First-principles data

Formula  Symmetry  System  Method  Remark  Result
CoAl5  P-3m1  (10-10) surface, 7.3 Å film  r2SCAN meta-GGA  -  density of states within about 0.2 eV of the Fermi energy 0.470 states/eV per atom; largest on-site spin moment 1.561 μ_B
Ca2Sc3Se6  C2/m  -  r2SCAN meta-GGA  -  mean separation ⟨d⟩ between scandium and its 6 closest neighbors 2.736 Å
BaNiGa2  Cmcm  -  HSE12  -  density of states within about 0.4 eV of the Fermi energy 0.393 states/eV per atom
BaSrMgTaO6  F-43m  K atom occupying a Sr lattice site, 1 in 4  r2SCAN meta-GGA  -  substitutional energy 4.68 eV
CdZn3S3Se  P3m1  Mg atom occupying a Cd lattice site (next to 4 S), 1 in 8  r2SCAN meta-GGA  -  computed width of the largest electronic gap close to E_F 1.294 eV; computed energy separation between the highest filled and lowest empty states 1.294 eV
LaAuZn2In  I-4m2  -  SevenNet-l3i5 (machine-learned potential)  -  enthalpy of formation -0.50 eV per atom
TiAl (titanium monoaluminide)  I41/amd  -  r2SCAN meta-GGA  -  density of states within about 0.4 eV of the Fermi energy 0.642 states/eV per atom
HfVS2Se2  Pm  sheet, 1 layer  HSE06+D3(BJ)  doubtful: the cells may be in different spin or electronic states, so their differences needn't come from the stated change  net magnetic moment μ 0.19 μB/atom
CuZn2GaSe4  R3m  neutral Se vacancy defect (next to 1 Ga and 3 Zn), 32-atom cell, from the pure elements  BEEF-vdW  doubtful: it includes the strain energy of another functional's geometry  defect formation enthalpy ΔH_f 1.36 eV
Mn6Co5Ga  Cmmm  -  r2SCAN meta-GGA  -  cell volume per atom 12.3 A^3/atom
φ-Mn3Al10  -  Fe atom occupying a Mn lattice site, 1 in 6  HSE06 hybrid DFT  doubtful: it includes the strain energy of another functional's geometry  substitutional energy -0.60 eV
PdCuSn  I4/mmm  neutral Sn-on-Cu antisite, 30-atom cell, from the pure elements  r2SCAN meta-GGA  -  defect formation enthalpy ΔH_f 0.32 eV